Relaxed structures from a DFT study of the C vacancy at the Lomer edge dislocation in C (Fd-3m)

They can include metastable forms and reference structures, such as a clean host or a free molecule. Learned potentials proposed many of the starting structures, and made any amorphous part.

The defect in the dipole's cell (C559, charge -2, net moment 2 μB), relaxed in r2SCAN:
559
Lattice="12.608 -12.6352 -1.2587 12.6073 12.6352 1.2585 0 0 10.0687" pbc="T T T"
C 12.615 -11.267 0
C 13.985 -10.375 0
C 11.479 -10.326 0.004
C 12.911 -7.662 0
C 15.447 -7.684 0
C 7.974 -7.571 -0.001
C 10.436 -7.631 0
C 11.686 -6.756 0
C 14.19 -6.766 0
C 16.751 -6.778 0
C 6.722 -6.737 0
C 9.222 -6.742 0
C 5.481 -4.231 0
C 7.962 -4.231 0
C 10.396 -4.131 0
C 12.862 -4.066 0
C 15.412 -4.025 -0.001
C 18.031 -3.968 0.001
C 20.627 -3.968 0.001
C 6.721 -3.433 0
C 4.311 -3.304 0
C 9.132 -3.304 0
C 11.552 -3.188 0
C 14.055 -3.142 -0.001
C 16.643 -3.075 -0.007
C 22.015 -3.076 -0.006
C 5.923 -0.846 0
C 7.52 -0.846 0
C 0.991 -0.466 0
C 3.499 -0.543 0
C 9.943 -0.543 0
C 12.452 -0.466 0
C 14.98 -0.413 0
C 23.678 -0.413 0
C 17.584 -0.323 -0.026
C 21.074 -0.323 -0.026
C 19.33 -3.108 0.084
C 19.329 -2.097 1.22
C 17.763 -1.19 1.239
C 20.895 -1.19 1.239
C 12.47 -12.156 1.258
C 14.068 -9.481 1.258
C 11.566 -9.437 1.26
C 12.87 -8.558 1.259
C 15.413 -8.597 1.258
C 10.4 -8.501 1.258
C 6.721 -5.901 1.258
C 9.222 -5.894 1.258
C 11.685 -5.873 1.258
C 14.19 -5.858 1.258
C 16.75 -5.853 1.262
C 19.329 -5.848 1.26
C 5.469 -5.067 1.258
C 7.974 -5.067 1.258
C 10.433 -5.002 1.258
C 12.905 -4.964 1.258
C 15.443 -4.941 1.257
C 18.023 -4.911 1.261
C 6.721 -2.624 1.258
C 4.377 -2.437 1.258
C 9.066 -2.437 1.258
C 11.463 -2.295 1.258
C 13.973 -2.248 1.258
C 16.578 -2.18 1.252
C 22.08 -2.181 1.252
C 5.636 -1.674 1.258
C 7.806 -1.674 1.258
C 3.317 -1.431 1.258
C 10.126 -1.431 1.258
C 12.598 -1.355 1.258
C 15.13 -1.301 1.256
C 23.528 -1.301 1.257
C 5.169 1.192 1.258
C 8.273 1.192 1.258
C 2.538 1.315 1.258
C 10.905 1.315 1.258
C 13.436 1.368 1.259
C 15.901 1.447 1.259
C 22.757 1.447 1.259
C 18.24 1.665 1.251
C 20.418 1.665 1.251
C 6.721 2.078 1.258
C 3.977 2.188 1.258
C 9.465 2.188 1.258
C 12.066 2.26 1.259
C 14.572 2.309 1.263
C 16.979 2.437 1.257
C 21.679 2.437 1.257
C 19.329 2.615 1.254
C 5.427 4.909 1.258
C 8.015 4.909 1.258
C 10.603 4.951 1.258
C 13.139 4.974 1.259
C 15.614 5.004 1.258
C 18.076 5.064 1.258
C 6.721 5.85 1.258
C 9.299 5.857 1.258
C 11.86 5.869 1.258
C 14.364 5.879 1.258
C 16.828 5.894 1.258
C 15.654 8.504 1.258
C 10.638 8.61 1.257
C 13.188 8.569 1.259
C 14.497 9.447 1.258
C 11.995 9.493 1.257
C 12.61 -11.269 2.517
C 13.982 -10.376 2.517
C 11.473 -10.331 2.517
C 12.911 -7.661 2.517
C 15.446 -7.686 2.518
C 7.974 -7.571 2.517
C 10.435 -7.631 2.517
C 11.686 -6.756 2.517
C 14.19 -6.766 2.517
C 16.749 -6.781 2.518
C 6.721 -6.737 2.517
C 9.221 -6.742 2.517
C 5.481 -4.231 2.517
C 7.962 -4.231 2.517
C 10.397 -4.131 2.517
C 12.864 -4.067 2.517
C 15.41 -4.029 2.516
C 18.014 -3.97 2.516
C 20.644 -3.97 2.516
C 6.721 -3.433 2.517
C 4.31 -3.303 2.517
C 9.133 -3.303 2.517
C 11.555 -3.188 2.517
C 14.06 -3.144 2.516
C 16.645 -3.084 2.514
C 22.013 -3.084 2.514
C 19.329 -2.993 2.516
C 5.922 -0.846 2.517
C 7.521 -0.846 2.517
C 0.984 -0.469 2.517
C 3.496 -0.544 2.517
C 9.946 -0.543 2.517
C 12.458 -0.469 2.517
C 14.992 -0.42 2.516
C 23.665 -0.42 2.516
C 17.604 -0.316 2.508
C 21.054 -0.316 2.508
C 5 0.314 2.517
C 8.442 0.314 2.517
C 2.395 0.429 2.517
C 11.048 0.429 2.517
C 13.58 0.48 2.517
C 16.092 0.554 2.515
C 22.566 0.554 2.515
C 18.527 0.843 2.513
C 20.131 0.843 2.513
C 6.721 3.002 2.517
C 4.043 3.093 2.517
C 9.399 3.093 2.517
C 11.982 3.155 2.517
C 14.485 3.198 2.518
C 16.915 3.303 2.516
C 21.742 3.303 2.516
C 19.329 3.426 2.515
C 5.409 3.975 2.517
C 8.033 3.975 2.517
C 10.637 4.038 2.517
C 13.181 4.078 2.518
C 15.65 4.134 2.517
C 18.088 4.228 2.516
C 20.569 4.228 2.516
C 16.829 6.741 2.517
C 9.301 6.782 2.52
C 11.861 6.777 2.517
C 14.365 6.762 2.517
C 15.617 7.633 2.517
C 8.027 7.724 2.52
C 10.607 7.694 2.516
C 13.145 7.671 2.517
C 14.587 10.341 2.517
C 12.077 10.387 2.516
C 13.452 11.28 2.517
C 12.47 -12.156 3.775
C 14.068 -9.481 3.775
C 11.565 -9.437 3.774
C 12.869 -8.558 3.774
C 15.412 -8.599 3.775
C 10.4 -8.501 3.775
C 6.721 -5.901 3.775
C 9.222 -5.894 3.775
C 11.685 -5.873 3.775
C 14.19 -5.858 3.775
C 16.751 -5.85 3.775
C 19.329 -5.844 3.775
C 5.469 -5.067 3.775
C 7.974 -5.067 3.775
C 10.433 -5.002 3.775
C 12.906 -4.964 3.775
C 15.443 -4.941 3.775
C 18.031 -4.9 3.775
C 6.721 -2.624 3.775
C 4.376 -2.437 3.775
C 9.066 -2.437 3.775
C 11.465 -2.295 3.775
C 13.976 -2.25 3.775
C 16.58 -2.182 3.775
C 22.078 -2.182 3.775
C 19.329 -2.075 3.775
C 5.636 -1.674 3.775
C 7.807 -1.674 3.775
C 3.315 -1.432 3.775
C 10.127 -1.431 3.775
C 12.6 -1.356 3.775
C 15.135 -1.304 3.775
C 23.523 -1.304 3.775
C 17.77 -1.187 3.775
C 20.888 -1.187 3.775
C 5.168 1.192 3.775
C 8.274 1.192 3.775
C 2.536 1.314 3.775
C 10.907 1.314 3.775
C 13.44 1.366 3.775
C 15.915 1.437 3.775
C 22.743 1.437 3.775
C 18.242 1.669 3.775
C 20.416 1.669 3.775
C 6.721 2.078 3.775
C 3.976 2.188 3.775
C 9.466 2.188 3.775
C 12.068 2.259 3.775
C 14.577 2.304 3.775
C 16.981 2.437 3.775
C 21.676 2.437 3.775
C 19.329 2.618 3.775
C 5.426 4.908 3.776
C 8.016 4.908 3.776
C 10.604 4.949 3.776
C 13.139 4.974 3.775
C 15.615 5.004 3.775
C 18.076 5.064 3.775
C 6.721 5.85 3.776
C 9.301 5.854 3.777
C 11.86 5.869 3.775
C 14.365 5.879 3.775
C 16.829 5.893 3.775
C 15.653 8.504 3.775
C 10.64 8.607 3.775
C 13.186 8.568 3.775
C 14.495 9.447 3.775
C 11.99 9.491 3.775
C 12.614 -11.267 5.033
C 13.984 -10.376 5.033
C 11.478 -10.326 5.029
C 12.91 -7.662 5.033
C 15.446 -7.686 5.033
C 7.974 -7.571 5.034
C 10.436 -7.631 5.034
C 11.686 -6.757 5.034
C 14.189 -6.767 5.034
C 16.749 -6.781 5.032
C 6.722 -6.737 5.034
C 9.222 -6.742 5.034
C 5.481 -4.231 5.034
C 7.962 -4.231 5.034
C 10.397 -4.131 5.034
C 12.864 -4.067 5.034
C 15.41 -4.029 5.035
C 18.014 -3.97 5.035
C 20.644 -3.97 5.035
C 6.721 -3.433 5.034
C 4.31 -3.303 5.034
C 9.133 -3.304 5.034
C 11.555 -3.188 5.034
C 14.06 -3.144 5.034
C 16.645 -3.083 5.036
C 22.013 -3.084 5.036
C 19.329 -2.993 5.034
C 5.922 -0.846 5.034
C 7.521 -0.846 5.034
C 0.984 -0.469 5.034
C 3.496 -0.544 5.034
C 9.946 -0.543 5.034
C 12.458 -0.469 5.034
C 14.992 -0.42 5.035
C 23.665 -0.42 5.035
C 17.604 -0.316 5.042
C 21.054 -0.316 5.043
C 5 0.314 5.034
C 8.442 0.314 5.034
C 2.395 0.429 5.034
C 11.048 0.429 5.034
C 13.58 0.48 5.034
C 16.092 0.554 5.035
C 22.566 0.554 5.035
C 18.527 0.842 5.038
C 20.131 0.843 5.038
C 6.721 3.002 5.034
C 4.043 3.092 5.034
C 9.4 3.092 5.034
C 11.982 3.154 5.034
C 14.485 3.198 5.032
C 16.915 3.303 5.035
C 21.742 3.303 5.035
C 19.329 3.426 5.036
C 5.409 3.974 5.034
C 8.034 3.974 5.034
C 10.638 4.036 5.034
C 13.181 4.077 5.033
C 15.65 4.134 5.034
C 18.088 4.228 5.034
C 20.569 4.228 5.034
C 16.829 6.741 5.034
C 9.299 6.785 5.034
C 11.861 6.777 5.034
C 14.365 6.762 5.034
C 15.617 7.633 5.034
C 8.019 7.735 5.034
C 10.607 7.694 5.034
C 13.144 7.671 5.034
C 14.585 10.34 5.034
C 12.075 10.386 5.034
C 13.449 11.279 5.034
C 12.478 -12.154 6.292
C 14.069 -9.48 6.292
C 11.566 -9.436 6.292
C 12.87 -8.558 6.292
C 15.413 -8.597 6.292
C 10.401 -8.501 6.292
C 6.721 -5.901 6.292
C 9.222 -5.894 6.292
C 11.685 -5.873 6.292
C 14.189 -5.858 6.292
C 16.75 -5.854 6.289
C 19.329 -5.848 6.291
C 5.469 -5.067 6.292
C 7.974 -5.067 6.292
C 10.433 -5.002 6.292
C 12.905 -4.964 6.292
C 15.443 -4.941 6.293
C 18.023 -4.912 6.29
C 6.721 -2.624 6.292
C 4.377 -2.437 6.292
C 9.066 -2.437 6.292
C 11.463 -2.295 6.292
C 13.973 -2.248 6.293
C 16.578 -2.18 6.298
C 22.08 -2.181 6.299
C 19.329 -2.097 6.331
C 5.636 -1.674 6.292
C 7.806 -1.674 6.292
C 3.317 -1.431 6.292
C 10.126 -1.431 6.292
C 12.598 -1.355 6.292
C 15.13 -1.301 6.294
C 23.528 -1.301 6.294
C 17.763 -1.19 6.312
C 20.895 -1.19 6.312
C 5.169 1.192 6.293
C 8.273 1.192 6.293
C 2.538 1.314 6.292
C 10.905 1.314 6.292
C 13.436 1.368 6.292
C 15.901 1.447 6.291
C 22.757 1.447 6.291
C 18.24 1.665 6.3
C 20.418 1.665 6.3
C 6.721 2.077 6.292
C 3.977 2.188 6.292
C 9.465 2.188 6.292
C 12.066 2.259 6.292
C 14.572 2.309 6.288
C 16.979 2.437 6.293
C 21.679 2.437 6.293
C 19.329 2.615 6.297
C 5.426 4.908 6.292
C 8.016 4.908 6.292
C 10.604 4.949 6.291
C 13.14 4.973 6.292
C 15.615 5.004 6.292
C 18.076 5.064 6.293
C 6.721 5.85 6.292
C 9.301 5.854 6.291
C 11.861 5.868 6.292
C 14.365 5.879 6.292
C 16.828 5.893 6.292
C 15.653 8.504 6.292
C 10.64 8.607 6.293
C 13.186 8.568 6.292
C 14.495 9.447 6.292
C 11.99 9.491 6.293
C 18.031 -3.968 7.55
C 20.627 -3.968 7.55
C 19.329 -3.108 7.466
C 16.067 0.576 7.539
C 22.59 0.576 7.539
C 9.301 6.782 7.548
C 8.027 7.724 7.548
C 12.615 -11.267 7.551
C 13.986 -10.375 7.551
C 11.479 -10.326 7.551
C 12.911 -7.662 7.551
C 15.447 -7.684 7.551
C 7.974 -7.571 7.551
C 10.436 -7.631 7.551
C 11.686 -6.756 7.551
C 14.19 -6.766 7.551
C 16.751 -6.778 7.551
C 6.722 -6.737 7.551
C 9.222 -6.742 7.551
C 5.481 -4.231 7.551
C 7.962 -4.231 7.551
C 10.396 -4.131 7.551
C 12.862 -4.066 7.551
C 15.412 -4.025 7.552
C 6.721 -3.433 7.551
C 4.311 -3.304 7.551
C 9.132 -3.304 7.551
C 11.552 -3.188 7.551
C 14.055 -3.142 7.552
C 16.643 -3.076 7.557
C 22.015 -3.076 7.557
C 5.922 -0.846 7.551
C 7.52 -0.846 7.551
C 0.991 -0.466 7.551
C 3.499 -0.543 7.551
C 9.943 -0.543 7.551
C 12.452 -0.467 7.551
C 14.98 -0.413 7.551
C 23.678 -0.413 7.551
C 17.584 -0.323 7.577
C 21.074 -0.323 7.577
C 5.001 0.314 7.551
C 8.441 0.314 7.551
C 2.398 0.43 7.551
C 11.044 0.43 7.551
C 13.572 0.482 7.55
C 18.522 0.832 7.56
C 20.136 0.832 7.56
C 6.721 3.002 7.551
C 4.043 3.093 7.551
C 9.399 3.093 7.551
C 11.981 3.155 7.551
C 14.484 3.199 7.55
C 16.914 3.304 7.552
C 21.743 3.304 7.552
C 19.329 3.428 7.552
C 5.409 3.975 7.551
C 8.033 3.975 7.551
C 10.637 4.038 7.551
C 13.18 4.077 7.551
C 15.65 4.134 7.551
C 18.088 4.228 7.551
C 20.57 4.228 7.551
C 16.828 6.741 7.551
C 11.861 6.777 7.551
C 14.365 6.762 7.551
C 15.617 7.633 7.551
C 10.607 7.694 7.552
C 13.145 7.671 7.551
C 14.587 10.341 7.551
C 12.077 10.387 7.551
C 13.452 11.28 7.551
C 12.478 -12.154 8.811
C 14.069 -9.48 8.81
C 11.566 -9.436 8.81
C 12.87 -8.558 8.81
C 15.414 -8.597 8.81
C 10.401 -8.501 8.81
C 6.721 -5.901 8.81
C 9.222 -5.894 8.81
C 11.686 -5.873 8.81
C 14.191 -5.857 8.81
C 16.755 -5.846 8.81
C 19.329 -5.844 8.81
C 5.469 -5.067 8.81
C 7.974 -5.067 8.81
C 10.433 -5.002 8.81
C 12.906 -4.963 8.81
C 15.445 -4.939 8.81
C 18.036 -4.902 8.81
C 6.721 -2.624 8.81
C 4.379 -2.437 8.81
C 9.064 -2.437 8.81
C 11.457 -2.294 8.81
C 13.952 -2.242 8.81
C 16.544 -2.154 8.809
C 22.114 -2.154 8.81
C 5.637 -1.674 8.81
C 7.806 -1.674 8.81
C 3.32 -1.431 8.81
C 10.123 -1.431 8.81
C 12.587 -1.356 8.81
C 15.097 -1.304 8.81
C 23.56 -1.304 8.81
C 17.593 -1.121 8.809
C 21.065 -1.12 8.81
C 5.169 1.192 8.81
C 8.273 1.192 8.81
C 2.539 1.315 8.81
C 10.904 1.315 8.81
C 13.435 1.369 8.81
C 15.902 1.447 8.81
C 22.755 1.447 8.81
C 18.24 1.667 8.81
C 20.418 1.667 8.81
C 6.721 2.078 8.81
C 3.978 2.188 8.81
C 9.464 2.188 8.81
C 12.065 2.26 8.81
C 14.571 2.309 8.81
C 16.979 2.437 8.81
C 21.679 2.437 8.81
C 19.329 2.618 8.81
C 5.427 4.909 8.809
C 8.015 4.909 8.81
C 10.603 4.951 8.81
C 13.139 4.974 8.81
C 15.614 5.005 8.81
C 18.076 5.065 8.81
C 6.721 5.85 8.81
C 9.299 5.857 8.81
C 11.86 5.869 8.81
C 14.364 5.879 8.81
C 16.828 5.894 8.81
C 15.654 8.504 8.809
C 10.638 8.61 8.811
C 13.188 8.569 8.809
C 14.497 9.447 8.81
C 11.995 9.493 8.811
C 5.001 0.314 10.068
C 8.441 0.314 10.068
C 2.398 0.43 10.069
C 11.044 0.43 10.069
C 13.572 0.482 10.069
C 16.067 0.576 10.081
C 22.59 0.575 10.081
C 18.522 0.832 10.059
C 20.136 0.832 10.06
C 6.721 3.002 10.068
C 4.044 3.093 10.068
C 9.399 3.093 10.068
C 11.981 3.155 10.068
C 14.484 3.199 10.069
C 16.914 3.304 10.068
C 21.743 3.304 10.068
C 19.329 3.428 10.067
C 5.409 3.975 10.068
C 8.033 3.975 10.068
C 10.636 4.038 10.069
C 13.18 4.078 10.069
C 15.65 4.134 10.068
C 18.088 4.228 10.068
C 20.57 4.228 10.068
C 16.828 6.741 10.068
C 9.295 6.789 10.068
C 11.859 6.778 10.068
C 14.365 6.762 10.068
C 15.617 7.634 10.068
C 8.014 7.733 10.068
C 10.605 7.696 10.068
C 13.144 7.672 10.068
C 14.593 10.342 10.068
C 12.098 10.393 10.068
C 13.462 11.28 10.068
